DFT results

1. a-InGaZnO4, Zn atom (neighbours O at 1.91, 1.91 and 2.06 Å; nearest metal Ga at 3.05 Å; 2.19 Å from the defect) at an O vacancy (charge +2; the missing O was bonded to 1 In and 3 Zn; nearest metals Zn at 2.2 Å, In at 2.2 Å, Zn at 2.4 Å, Zn at 2.5 Å and Zn at 3.3 Å): r2SCAN ΔSCF (remark: not checked against measurements; a learned potential made the glass; without the cell's charged background, about 0.2 eV higher per unit of positive charge) Zn 2p core-level shift (CLS) from the mean Zn binding energy in the pristine film 1.21 eV